{"formula": "Ge₂I₆Mg", "sg": "No. 12", "xc": "vdW-DF2", "remark": "doubtful: it includes the strain energy of another functional's geometry", "enthalpy of formation [eV per atom]": -0.98}
{"formula": "SrCaPd2Ag2", "sg": "Imm2", "xc": "DFT-PBEsol", "bulk elastic modulus [GPa]": 82}